Simulation summary

CsRbH4N2 (space group Pm) was studied in PBEsol, where its mean distance from the Rb site to its 5 nearest neighbours equals 2.988 Å.